Computed values

We ran rev-vdW-DF2 on a vertically stacked bilayer of ZrSSe over SnS2 (ZrSSe ordered S-Zr-Se from below) in AbC AbC stacking (stacking listed bottom to top, anions in uppercase, layers strained to a common in-plane lattice constant) (remark: not checked against measurements) and found that its electrostatic potential step (vacuum above minus below) is 43.5 mV, its interlayer shear mode of rigid layers is 19.3 cm-1 and its interlayer breathing mode of rigid layers is 35.2 cm-1.